Ru₂Al₃ [I4/mmm, #139], iron diffusion via vacancies, Al-site substitutional–vacancy pair, vacancy also on the Al site; r²SCAN; Bader charge on Fe at the saddle point 0.14 e; local magnetic moment on Fe in the transition state 3.06 μB; saddle-point relaxation volume -7.0 Å3; shortest Fe-Ru interatomic distance at the saddle point 2.49 Å; shortest Fe-Al interatomic distance at the saddle point 2.55 Å
Ta₄N₃ [I4/mmm, #139], iron interstitial migration, vacancy-ordered B1 superstructure; r²SCAN; net atomic charge of Fe from Bader analysis, lowest-energy state -1.35 e; μ(Fe) in the lowest-energy state 0 μB; defect-induced volume change upon relaxation, lowest-energy state 11.4 Å3; shortest Fe–Ta interatomic distance in the most stable configuration 2.19 Å
molybdenum [Im-3m, #229], cleavage along a (100) plane doped with Fe at Mo sites, Fe at the cleaved surface after relaxation, Fe areal density 2.52 nm⁻², i.e. 1 per 4 in-plane primitive cells, uncharged cell, interlayer spacing 1.58 Å at the cut; r²SCAN (remark: r2SCAN probably overstates the clean faces' magnetism); Bader charge on Fe -0.09 e; minimum Fe-Mo distance 2.48 Å; z(Fe) − z(topmost host atom) -0.03 Å; local magnetic moment on Fe 2.88 μB
Ta [P42/mnm], Fe migration by the interstitial mechanism; r²SCAN; Bader charge on Fe at the saddle point -1.28 e; local magnetic moment on Fe in the transition state 0.29 μB; saddle-point relaxation volume 14.9 Å3; shortest Fe-Ta interatomic distance at the saddle point 2.22 Å